## bulk crystalline Cu₂O (Pn-3m), etch reaction 1/2 Cu2O(s) + HCl(g) + 2 PMe3(g) → CuCl(PMe3)2(g) + 0.5 H2O(g)
HSE06-D3(BJ)//r2SCAN+rVV10 results
remark: only r2SCAN+rVV10 has a lab check's verdict
overall reaction energy per atom removed: -1.59 eV

## β-PbF2(111), reaction Pb* + 2 F* + 2 Ga(NMe2)3(g) → Pb vacancy + Pb(NMe2)2(g) + 2 GaF(NMe2)2(g) at a top Pb atom (originally bonded to 7 F), 1.35 nm² cell
rev-vdW-DF2//r2SCAN+rVV10 results
remark: r2SCAN+rVV10 missed its lab check on which materials etch; may include a rearrangement of the surface; the vacancy's form may be peculiar to r2SCAN+rVV10
overall reaction energy per atom removed: 3.58 eV

## (100) HfF₄ with one additional HfF₄ unit, reaction Hf* + 4 F* + 4 HCOOH(g) → Hf(HCOO)4(g) + 4 HF(g) at the added Hf atom (originally bonded to 6 F), surface area of 1.52 nm² per cell
RPBE//r2SCAN+rVV10 results
remark: r2SCAN+rVV10 missed its lab check on which materials etch
overall reaction energy per atom removed: 1.59 eV

## ScF₃(100) (6-fold coordinated site), reaction Sc* + 3 F* + Ga(NMe2)3(g) → Sc vacancy + ScF2(NMe2)(g) + GaF(NMe2)2(g) at a top Sc atom (originally bonded to 6 F), surface area of 1.62 nm² per cell
HSE06-D3(BJ)//r2SCAN+rVV10 results
remark: r2SCAN+rVV10 missed its lab check on which materials etch; includes a rearrangement of the surface; the vacancy's form may be peculiar to r2SCAN+rVV10
overall reaction energy per atom removed: 5.56 eV

## bulk MgF2 (P42/mnm), etch reaction MgF2(s) + 2 NH3(g) → Mg(NH2)2(g) + 2 HF(g)
r2SCAN+rVV10 results
overall reaction energy per atom removed: 7.05 eV

## GaF₃(01-12) (6-fold coordinated site), reaction Ga* + 3 F* + 2 HCOOH(g) → Ga vacancy + GaF(HCOO)2(g) + 2 HF(g) at a top Ga atom (originally bonded to 6 F), surface area of 2.01 nm² per cell
RPBE//r2SCAN+rVV10 results
remark: r2SCAN+rVV10 missed its lab check on which materials etch
overall reaction energy per atom removed: 1.84 eV

## rutile SnO₂(110) fluorinated to a coverage of 9.3 F atoms/nm², reaction Sn* + 4 F* + Zn(C2H5)2(g) → Sn vacancy + SnF3(C2H5)(g) + ZnF(C2H5)(g) at a top Sn atom (originally bonded to 5 O and 1 F), surface area of 1.29 nm² per cell
r2SCAN+rVV10 results
remark: this method missed its lab check on which materials etch; sensitive to the slab's thickness
overall reaction energy per atom removed: 4.94 eV

## (111) BaF₂ surface, reaction Ba* + 2 F* + 2 CH4(g) → Ba vacancy + Ba(CH3)2(g) + 2 HF(g) at a top Ba atom (originally bonded to 7 F), surface area of 1.48 nm² per cell
rev-vdW-DF2//r2SCAN+rVV10 results
remark: r2SCAN+rVV10 missed its lab check on which materials etch
overall reaction energy per atom removed: 11.19 eV